DFT results

[GGA-PBEsol] Li3Al2 (R-3m), r2SCAN structure: ρ₀λ product along a (constant mean free path approximation) = 15.9 ×10⁻¹⁶ Ω m², ρ₀λ product along c (constant mean free path approximation) = 18.8 ×10⁻¹⁶ Ω m², resistivity-mean free path product ρλ in the constant-λ approximation (from the orientationally averaged conductivity) = 16.8 ×10⁻¹⁶ Ω m²
[HSE] ZrCuGa (P63/mmc), r2SCAN structure (remark: the lattice has imaginary phonons at 295 K in one or more functionals): ρ₀λ product along a (constant mean free path approximation) = 13.4 ×10⁻¹⁶ Ω m², ρ₀λ product along c (constant mean free path approximation) = 10.4 ×10⁻¹⁶ Ω m², resistivity-mean free path product ρλ in the constant-λ approximation (from the orientationally averaged conductivity) = 12.2 ×10⁻¹⁶ Ω m²
[r²SCAN] CaIrSn2 (#63), r2SCAN-relaxed structure, a < c < b: ρ₀λ product along a (constant mean free path approximation) = 15.5 ×10⁻¹⁶ Ω m², ρ₀λ product along b (constant mean free path approximation) = 29.9 ×10⁻¹⁶ Ω m², ρ₀λ product along c (constant mean free path approximation) = 19.7 ×10⁻¹⁶ Ω m², resistivity-mean free path product ρλ in the constant-λ approximation (from the orientationally averaged conductivity) = 20.2 ×10⁻¹⁶ Ω m²
[LAK] orthorhombic NiSi (#62), relaxed using the r2SCAN functional, b the shortest axis and c the longest: ρ₀λ product along a (constant mean free path approximation) = 10.8 ×10⁻¹⁶ Ω m², ρ₀λ product along b (constant mean free path approximation) = 13.2 ×10⁻¹⁶ Ω m², ρ₀λ product along c (constant mean free path approximation) = 14.6 ×10⁻¹⁶ Ω m², resistivity-mean free path product ρλ in the constant-λ approximation (from the orientationally averaged conductivity) = 12.7 ×10⁻¹⁶ Ω m²
[r²SCAN] Pt5AgP (P4/mmm), r2SCAN structure (remark: the lattice has imaginary phonons at 295 K in one or more functionals): ρ₀λ product along a (constant mean free path approximation) = 9.05 ×10⁻¹⁶ Ω m², ρ₀λ product along c (constant mean free path approximation) = 8.92 ×10⁻¹⁶ Ω m², resistivity-mean free path product ρλ in the constant-λ approximation (from the orientationally averaged conductivity) = 9.01 ×10⁻¹⁶ Ω m²
[HSE] La3Pd5Si (Imma), r2SCAN structure, axes a < c < b: ρ₀λ product along a (constant mean free path approximation) = 24.8 ×10⁻¹⁶ Ω m², ρ₀λ product along b (constant mean free path approximation) = 34.5 ×10⁻¹⁶ Ω m², ρ₀λ product along c (constant mean free path approximation) = 34.9 ×10⁻¹⁶ Ω m², resistivity-mean free path product ρλ in the constant-λ approximation (from the orientationally averaged conductivity) = 30.6 ×10⁻¹⁶ Ω m²
[GGA-PBEsol] Li2AgAl (#216) (remark: not checked against measurements): ρ₀ × λ, isotropic constant electron mean free path = 8.77 ×10⁻¹⁶ Ω m²
[LAK] LuPd2Si2 (#139), r2SCAN-optimized geometry: ρ₀λ product along a (constant mean free path approximation) = 14.4 ×10⁻¹⁶ Ω m², ρ₀λ product along c (constant mean free path approximation) = 7.51 ×10⁻¹⁶ Ω m², resistivity-mean free path product ρλ in the constant-λ approximation (from the orientationally averaged conductivity) = 11.0 ×10⁻¹⁶ Ω m²